First-principles data

Compound	Method	Remark	Migration barrier of the pair of substitutional Zr and a vacancy on Ru sites (along [1-210]) [eV]	Migration barrier of the pair of substitutional Zr and a vacancy on Ru sites (along [10-1-2]) [eV]
boundary diffusion of Zr in hcp Ru along the (10-11)[1-210] symmetric tilt boundary	r2SCAN	this method missed its lab check	2.14	3.02